DFT results

formula & space group & method & E_f [eV per atom] \\
\hline
Al2AsB2N3 & No. 35 & HSE & -0.3 \\